DFT results

When In4GaP2Sb3 (R3m) (+2.4% biaxial strain in the (0001) plane, other dimensions held) is calculated with PBE0-1/3, the computed Eg^dir is 0.900 eV, the strain energy is 14.05 meV per atom and the average in-plane stress (tensile positive) is 3.012 GPa.
We ran BEEF-vdW on SnGe5N8 (F-43m) (+0.8% biaxial strain in the (001) plane) and found that its computed Eg^dir is 1.226 eV.
When As4SiS8 (F-43m) (at 1 GPa) is calculated with DFT-HSE06, the computed Eg^dir is 2.371 eV.
We ran DFT-HSE06 on Al2BAs3 (I-4m2) (-1.5% biaxial strain in the (001) plane) and found that its computed Eg^dir is 1.716 eV.
When Ca2AgO6I (R3) (+4.5% uniaxial strain along [1-100]) is calculated with DD-r2SCANH, the computed Eg^dir is 4.060 eV.
We ran BEEF-vdW on copper zinc tin sulphide (Cu2ZnSnS4) (I-4) (+1.2% biaxial strain in the (001) plane) (remark: doubtful: the gap is so narrow that the bands may be crossed or inverted) and found that its computed Eg^dir is 0.096 eV.
Experimentally, unstrained LiZnAs (F-43m) has a band gap of 1.5 eV (direct). We ran DFT-PBEsol on lithium zinc arsenide (LiZnAs) (F-43m) (on the lattice of LiZnP) and found that its computed Eg^dir is 1.261 eV.
We ran DFT-HSE06 on Sn5SSe3Te (R3m) (on the lattice of Pb5SSe3Te) and found that its computed Eg^dir is 0.318 eV.
We ran HISS on chalcopyrite-type CuPN2 (-3.6% uniaxial strain along [001]) and found that its computed Eg^dir is 4.411 eV.
We ran TPSSh on Sc2Ga3N5 (Imm2) and found that its computed Eg^dir is 3.239 eV.
When disilver carbonate (Ag2CO3) (P2_1/m) (at 12 GPa) is calculated with HSEsol, the computed Eg^dir is 2.676 eV.
We ran r2SCAN+rVV10 on SnGeSi3 (R3m) (remark: doubtful: the gap is so narrow that the bands may be crossed or inverted) and found that its computed Eg^dir is 0.046 eV.
When NaIrS2 (P-3m1) is calculated with GW (G0W0 from HSE06), the computed Eg^dir is 2.556 eV.
We ran N12 on Cs2NaLuCl6 double perovskite (Fm-3m) and found that its computed Eg^dir is 5.664 eV.
We ran SOGGA11-X on Co2SbAsTe2 (P2_1) and found that its computed Eg^dir is 2.664 eV.
When B2NP (R3m) is calculated with HISS, the computed Eg^dir is 2.961 eV.
When SrAu6F8 (R-3) is calculated with DFT-HSE06, the computed Eg^dir is 0.882 eV.
When Zn6S2TeSe3 (P1) (+1.5% uniaxial strain along [001]) is calculated with DD-RSH-CAM, the computed Eg^dir is 2.897 eV.
We ran HSE12 on InAlS2 (C2/c) and found that its computed Eg^dir is 1.263 eV.
When InGa3Te2Se2 (R3m) (-0.5% biaxial strain in the (0001) plane) is calculated with r2SCAN+D3(BJ), the computed Eg^dir is 0.647 eV.
When Hf2PtSSe5 (P3m1) is calculated with DFT-PBEsol, the computed Eg^dir is 1.009 eV.
We ran DFT (LDA) on GaAl2As3 (P3m1) (+1% biaxial strain in the (10-10) plane) and found that its computed Eg^dir is 0.952 eV.
When LaHBr2 (P6_3/mmc) is calculated with GW (G0W0 from HSE06), the computed Eg^dir is 5.997 eV.
When AlSBr (C2/m) is calculated with r2SCAN+D3(BJ), the computed Eg^dir is 3.720 eV.